DFT results

baddeleyite-type hafnium(IV) oxide, Ba at the Hf position next to N at the O position (Ba(Hf)–N(O)), charge +3, at a 3-fold site of O, C1 symmetry, local vibrational mode: the 2nd highest of 2, mainly a stretch of O-N by RPBE at r2SCAN's lattice (remark: its lab check passed, but had no case like this) -> harmonic wavenumber 1113 cm^-1
isolated slab with 6 metal-atom layers built from bulk P21/c ZrO2 in the (100) orientation, surface excess of 1 O per 28 Å² on each side, as peroxo species by r2SCAN+rVV10 (remark: not checked against measurements) -> surface stress σ_s parallel to the 5.23 Å side of the cell (+ tensile, − compressive) 0.63 N/m, surface stress perpendicular to the 5.23 Å cell edge (tensile positive) -1.17 N/m, unsigned shear surface stress along the cell's 5.23 Å side 0.08 N/m
elementary step CHNH* → HCN* + H* on β-Mo2N(001) (Mo/N termination) by harmonic transition-state theory on r2SCAN+rVV10//rev-vdW-DF2 (remark: the same calculation in rev-vdW-DF2 missed its lab check on barriers) -> 200 °C forward rate constant, log10(k/s⁻¹) 2.5, 300 °C forward rate constant, log10(k/s⁻¹) 4.4, 400 °C forward rate constant, log10(k/s⁻¹) 5.8, log₁₀(k_−1/s⁻¹), reverse step, per site with θ = 1 for each reacting adsorbate, T = 300 °C 2.8
Ge–Ge oxidation in GeH2(GeH3)–GeH3 (Ge cluster model) by HO2⁻(aq), 3 extra explicit waters, c(etchant) = 1 mol/L, oxidation in one step by PBE0-D3(BJ)/SMD//B3LYP-D4 (remark: this method missed its lab check) -> ΔG of the reactant complex vs. separated reactants (25 °C) 18.7 kJ/mol, Gibbs energy of the transition state relative to the separated reactants (2 Ge-O bonds form, Ge-Ge breaks, O-O breaks and H transfer, 25 °C) 109.8 kJ/mol, Gibbs free energy of the product complex relative to the separated reactants at 25 °C -308.3 kJ/mol
bare W(110), C atom (bonded to H, N and C, and to 2 W of the surface) of intact adsorbed pyridine, coverage 0.88 per nm² by r2SCAN ΔSCF on r2SCAN+rVV10 geometries (remark: not checked against measurements) -> core-level C 1s binding-energy shift (relative to C bonded to H, N and C in gaseous pyridine, after adding the adsorbate-free surface's work function) -1.20 eV, initial-state part of the C 1s shift (relative to C bonded to H, N and C in gaseous pyridine, after adding the adsorbate-free surface's work function) 1.92 eV, final-state (screening) part of the C 1s shift (relative to C bonded to H, N and C in gaseous pyridine, after adding the adsorbate-free surface's work function) -3.12 eV
the gas-phase dissociative ionization e⁻ + ZrClI → ZrI⁺ + Cl + 2 e⁻ by PBE0-D3(BJ)//ωB97X-D3(BJ) (remark: not checked against measurements) -> reaction threshold energy from thermochemistry at 0 K 11.73 eV
Si (space group Fd-3m), ordered alloy with B on 1 of 8 Si sites, neutral Si7B cell of symmetry P-43m, in tension along [111], other stresses relaxed by r2SCAN -> transverse strain ε_⊥ orthogonal to [1-10] and the load under an applied tensile strain of 15% -2.5 %, transverse strain ε_⊥ orthogonal to [1-10] and the load under an applied tensile strain of 17.5% -2.6 %, transverse strain ε_⊥ orthogonal to [1-10] and the load under an applied tensile strain of 18.2% -2.6 %, transverse strain ε_⊥ orthogonal to [1-10] and the load under an applied tensile strain of 18.8% -2.7 %, transverse strain ε_⊥ orthogonal to [1-10] and the load under an applied tensile strain of 19.4% -2.7 %
bare Si(100), with buckled dimers (p(2×2)) versus amorphous Si2N2O with 1.7 NH2, 3.4 OH and 3.4 NH per nm², initial uptake of SiH3Cl with no inhibitor, precursor pressure at the surface 10 Pa by transition-state theory on rev-vdW-DF2//r2SCAN+rVV10 (no better than guessing on published processes) (remark: this method missed its lab check on sticking probabilities; first steps on ideal surfaces, not a film's selectivity; one patch of a glass that a learned potential made; the slab has a lower form; this approach missed its lab check on selectivity) -> log10 of the ratio of the uptake rate on bare Si to that on Si2N2O at 400 °C 4.5, log10 of the ratio of the uptake rate on bare Si to that on Si2N2O at 500 °C 3.8
reaction Rh(CH2CHCH2)* + O* → Rh(CH2CHCH)* + OH* on the Rh(211) surface by r2SCAN+rVV10//rev-vdW-DF2 (remark: the same calculation in rev-vdW-DF2 missed its lab check; the slab's lower magnetic state isn't used) -> E_TS − E_IS, with the reactants adsorbed separately as the initial state 1.33 eV
a free-standing (101) film of 4 cation layers cut from tetragonal (P42/nmc) Hf0.5Zr0.5O2, indexed on a 3.6 × 3.6 × 5.2 Å cell, Hf and Zr in alternate planes, bare by r2SCAN+rVV10 (remark: not checked against measurements; the k-mesh can miss a band edge) -> IE (higher-E_vac face) 7.15 eV, E_vac − E_VBM at the surface with the lower E_vac 7.13 eV, E_vac − E_CBM at the surface with the higher vacuum level 2.76 eV, electron affinity (E_vac − E_C), lower-E_vac surface 2.74 eV, theoretical band-gap energy (counting any surface states) 4.39 eV
wurtzite AlN with Hf on 18.8% of the cation sites and compensating vacancies on 6.25% of the cation sites, stress-free, one quasi-random Al36Hf9N48 cell by r2SCAN+rVV10 -> average Born effective charge of Al perpendicular to the c axis 2.62 e, mean Born effective charge of aluminum parallel to the c axis 2.78 e, average Born effective charge of Hf perpendicular to the c axis 3.63 e, mean Born effective charge of hafnium parallel to the c axis 4.25 e, average Born effective charge of N perpendicular to the c axis -2.65 e, mean Born effective charge of nitrogen parallel to the c axis -2.88 e
gaseous TaFCl4⁺, doublet, cation of: tetrachlorofluorotantalum by ωB97X-D3(BJ) -> zero-point energy E_ZP 0.209 eV, lowest harmonic vibrational wavenumber 22 cm^-1, harmonic wavenumber of the highest-frequency mode 740 cm^-1
a Si dangling bond (backed by one Ge, one O and one Si) near the interface of HfO2/SiO2 on Si0.75Ge0.25(001) strained to Si, 0.6 Å into the Si0.75Ge0.25 from interface 1, the upper (001) face of Si0.75Ge0.25 against SiO2, total charge 0, reaction: Si• + H2S → Si-SH + H by LC-ωPBE (remark: one path at one site in one model; the released atom ends up bonded, not free; an end point may not be fully relaxed; more than one step, with one saddle converged; the path dips below its end; not checked against measurements) -> E_TS − E_FS 0.37 eV
bare monoclinic WO3(001), ordered monolayer of the phosphonic acid C12H27O3P (R-PO(OH)2 → RPO3H* + H*, R = dodecyl, H* on a surface anion), 1.84 molecules per nm², 1 per cell by optB88-vdW on rev-vdW-DF2 geometries (remark: this kind of calculation missed its lab check; such changes were mostly too negative; protons moved, so the layer isn't quite the equation's product) -> ΔΦ (vacuum level shift, no band bending) -1.12 eV
neutral Y–O bond hydrolysis in Y(OH)F(H2O)–OY(OH)2(H2O) (Y2O3 cluster model) in water, hydrolysis in pure H₂O, 3 explicit waters in addition to the reactants by B3LYP-D4/C-PCM (remark: this method missed its lab check; the metal has fewer neighbors than in many solids, so may react far more easily than its film; the metal may hold too few waters; ωB97M-V's barriers on metals are below measured ones; forms with a further bridge, which can be much lower, were left out) -> Gibbs free energy increase at 25 °C between the two points that define the ωB97M-V barrier 41.1 kJ/mol
bare, unpassivated (0001) surface of the α polymorph of Al2O3, surface Al atom (bonded to 3 O, and to O of the adsorbate; 0.4 Å above the adsorbate-free surface's top heavy atom) beside intact adsorbed AlMe2(OiPr), areal coverage of 0.73 per square nanometer by HSE06 ΔSCF on r2SCAN+rVV10 geometries (remark: its lab check passed, but had no case like this; at best metastable, as a reacted form is lower) -> Al 2p3/2 chemical shift referenced to the substrate's own Al 2p3/2 line 0.25 eV
an isolated pair of neutral Ni atoms, lowest electronic state found, spin-unrestricted by scalar-relativistic LDA (remark: unlike r2SCAN's) -> net number of unpaired electrons at 1 Å 2, net number of unpaired electrons at 1.1 Å 0.00, net number of unpaired electrons at 1.2 Å 0.00, net number of unpaired electrons at 1.3 Å 0.00
dissociation of an isolated TaHF molecule into TaF and H⁻ upon capture of a free electron by PBE0-D3(BJ)//ωB97X-D3(BJ) (remark: not checked against measurements; a ground state's spin is unsure) -> reaction threshold energy from thermochemistry at 0 K 2.33 eV
α-In2Se3-type monolayer of In2S3 in its polar form, the polar form is taken with its fourfold metal below and sixfold above, doped by two symmetric gates, carriers at 300 K, atoms held fixed by PBEsol with spin-orbit coupling (remark: not checked against measurements; rough if the carriers fill a light pocket) -> E_F − E_V at p = 10×10¹³ cm⁻² -24 meV, E_F − E_V at p = 3×10¹³ cm⁻² 19 meV, E_F − E_V at p = 1×10¹³ cm⁻² 52 meV, Fermi-level offset E_F − E_c at an n-type sheet carrier concentration of 1×10¹³ cm⁻² 87 meV, Fermi-level offset E_F − E_c at an n-type sheet carrier concentration of 3×10¹³ cm⁻² 264 meV
cubic molybdenum (Mo) (space group Im-3m), free-standing (110) slab, 0.67 nm thick,, 3 layers of atoms, upper face decorated with ordered chlorine adatoms (7.1 nm⁻²), J ∥ [1-1-1], T = 300 K by r2SCAN (remark: not checked against measurements; the adsorbed atoms are so close that they probably repel and overlap) -> G_ball/W 9.83 G₀/nm, conductance per unit cross-section in the ballistic limit 1.14 ×10¹⁵ S/m², ballistic conductance per unit area relative to bulk 0.945, conductivity relative to bulk at the same constant relaxation time 0.535, ballistic conductance relative to the clean film along the same crystal direction 0.731
a-GaZnO (Ga:Zn = 2:1), O atom (of a hydroxyl; neighbours Ga at 1.94 Å (which has 5 O), Ga at 2.01 Å (5 O); H at 0.983 Å; 0.98 Å from the defect) at interstitial H (charge +1; as a hydroxyl; nearest metals Ga at 2.4 Å, Ga at 2.5 Å, Zn at 2.8 Å, Zn at 2.9 Å and Zn at 3.3 Å) by HSE06 on r2SCAN geometries (remark: such values missed their lab check; a learned potential made the glass; includes a lasting rearrangement of the glass; the sign means little, as η is near 1) -> C_Q(¹⁷O) 5.98 MHz, quadrupolar asymmetry 0.86
Ta2N (space group P-31m), F trapped at a vacancy of N, the lowest of the inequivalent N sites, F next to 4 Ta and 2 N by r2SCAN (remark: rough, from a coarse k-mesh) -> defect relaxation volume 6.7 Å^3
amorphous In-Ga-Zn oxide (In:Ga:Zn = 3:1:2), Zn atom (bonded to 4 O; 2.88 Å from the defect) at an O vacancy holding two H (charge +2; as one H on metal and a hydroxyl; the missing O was bonded to 4 In; nearest metals In at 2.0 Å, In at 2.2 Å, In at 2.3 Å, In at 2.5 Å and Ga at 3.5 Å) by r2SCAN (remark: such values missed their lab check; a learned potential made the glass; includes a lasting rearrangement of the glass) -> nuclear quadrupole coupling constant C_Q of ⁶⁷Zn 36.0 MHz, quadrupolar asymmetry 0.29
(0001) facet of a graphite crystal, one impact of a neutral 14 eV Ar atom, θ_i = 45° from the normal, impact parameters b_1 = 1.26 Å and b_2 = 0.43 Å (both top-layer C), T_s = 0 K, at F_max on the projectile by RPBE on r2SCAN geometries (remark: not checked against measurements; one trajectory, not a mean) -> system potential energy measured from that of the unperturbed target and the free projectile 4.76 eV
adlayer of NiCp on Al/Ni-terminated NiAl(110), cell cross-section 1.64 nm^2 by r2SCAN+rVV10//rev-vdW-DF2 (remark: not checked against measurements) -> average formation energy per adsorbate with respect to solid Ni, CH4 gas and H2 gas, 4.3 adsorbates/nm² 6.17 eV
gaseous FSO3H, name: fluorosulfonic acid by B2GP-PLYP-D3(BJ)//ωB97X-D3(BJ) (remark: not checked against measurements) -> AEA to a weakly bound anionic complex of fragments 2.29 eV, VDE of the anion (dissociated into weakly bound fragments) 4.29 eV
interstitial fluorine in amorphous indium gallium zinc oxide (In:Ga:Zn = 4:2:3), fluoride site in the -1 state, cation–F distances 2.01 Å (Zn), 2.35 Å (In), 2.46 Å (Zn), E_F at the CB edge, vs. ½F2 by HISS (remark: a learned potential made the glass; not checked against measurements; one site in one model) -> defect formation energy, q = -1 -3.07 eV
perovskite CaTiO3 with 2 Y for Ca and 1 Ca vacancy in 8 formula units, lowest arrangement found, stress-free, space group Pm, pseudocubic axes a ≤ b ≤ c, single domain at 0 K and fixed strain by LDA (remark: the same calculation in r2SCAN+rVV10 missed its lab check; the perovskite cell's tilts and polarity may come from its cation order; the cell is polar, so this may be a frozen ferroelectric's response; r2SCAN+rVV10 overestimates undoped CaTiO3's permittivity) -> directionally averaged static relative permittivity ε_r 82.9, zero-frequency relative permittivity along a 103, static dielectric constant along b 82.4, c-axis static dielectric constant 63.4
gaseous Te(SMe)2, name: bis(methanethiolato)tellurium by binary-encounter-Bethe (BEB) theory on Hartree-Fock orbitals with an ωB97M-V threshold (remark: not checked against measurements) -> ⟨σ_ion v⟩ for Maxwellian electrons at kT_e = 2 eV 1e-15 m³/s, ⟨σ_ion v⟩ for Maxwellian electrons at kT_e = 3 eV 6.7e-15 m³/s, ⟨σ_ion v⟩ for Maxwellian electrons at kT_e = 5 eV 3.5e-14 m³/s, ⟨σ_ion v⟩ for Maxwellian electrons at kT_e = 10 eV 1.5e-13 m³/s
gaseous OsMe2⁻, anion of: dimethylosmium by ωB97M-V//ωB97X-D3(BJ) -> multiplicity of the electronic ground state 4
reaction Ti(CH3CH(CH3)O)N* + H* → TiN* + CH3CH(CH3)OH* on N/Ti-terminated TiN(100) by harmonic transition-state theory on optB88-vdW//rev-vdW-DF2 (remark: the same calculation in rev-vdW-DF2 missed its lab check on barriers; the saddle is only one stage's, and another may be higher; DFT didn't follow the whole path) -> log10 of the forward rate coefficient in s⁻¹ per surface site at 200 °C, for unit coverages of the reactants -8.2, log10 of the forward rate coefficient in s⁻¹ per surface site at 300 °C, for unit coverages of the reactants -4.3, log10 of the forward rate coefficient in s⁻¹ per surface site at 400 °C, for unit coverages of the reactants -1.6, log₁₀(k_−1/s⁻¹), reverse step, per site with θ = 1 for each reacting adsorbate, T = 300 °C 10.0
3R-stacked bilayer MoSe2 (AbA BcB), site order bottom to top, uppercase = anion, symmetric double-gate doping, T_el = 300 K, fixed ions by LDA (remark: not checked against measurements) -> share of the doped holes in layer 1 from the bottom at p_2D = 3×10¹³ cm⁻² 0.47, share of the doped holes in layer 2 from the bottom at p_2D = 3×10¹³ cm⁻² 0.53, share of the doped holes in layer 1 from the bottom at p_2D = 1×10¹³ cm⁻² 0.47, share of the doped holes in layer 2 from the bottom at p_2D = 1×10¹³ cm⁻² 0.53, share of the doped holes in layer 1 from the bottom at p_2D = 0.3×10¹³ cm⁻² 0.47, share of the doped holes in layer 2 from the bottom at p_2D = 0.3×10¹³ cm⁻² 0.53